Computed values

With r2SCAN ΔSCF, we obtain for a substitutional Ga atom complexed with a substitutional S atom (Ga<sub>Ge</sub>–S<sub>Ge</sub>) in Ge (at the measured lattice, charge +1, atom: Ge with 3 Ge at 2.45 to 2.47 Å and 1 S at 2.49 Å, 2.5 Å from the defect) (remark: such values missed their lab check; one k-point can split like atoms by about 0.3 eV) a Ge 2p BE shift due to initial-state effects, relative to the perfect lattice of 0.84 eV.